* LiBO2 [I-42d], gap: G0W0, wavelength: 589, thickness: 500: r2SCAN with independent particles and G0W0's gap, where absorption reaches 1 per μm (remark: by direct transitions alone, 1.09 eV above the indirect gap) photon energy at which absorption reaches 1 per μm 11.92 eV
* K<sub>2</sub>NiI<sub>6</sub> [#128], gap: HSE06, wavelength: 589, thickness: 500: r2SCAN+rVV10 with independent particles and HSE06's gap, where absorption reaches 1 per μm (remark: by direct transitions alone, 0.28 eV above the indirect gap) photon energy at which absorption reaches 1 per μm 0.74 eV
* Li<sub>4</sub>Ca<sub>3</sub>V<sub>2</sub>N<sub>6</sub> [#12], gap: HSE06, wavelength: 589, thickness: 500: r2SCAN+rVV10 with independent particles and HSE06's gap, where absorption reaches 1 per μm (remark: by direct transitions alone, 0.20 eV above the indirect gap) photon energy at which absorption reaches 1 per μm 1.33 eV